{"compound": "HfAg4Zn5", "space_group": "P4/mmm, no. 123", "system": "(1 1 0) face, 4.3 Å thin film", "method": "HSE06", "remark": "doubtful", "average DOS within approximately ±0.2 eV of the Fermi level [states/eV per atom]": 0.350}
{"compound": "WIr2Al", "space_group": "P4/mmm", "system": "(110) surface, 8.0 Å film", "method": "HSE12s+SOC", "average DOS within approximately ±0.2 eV of the Fermi level [states/eV per atom]": 0.480}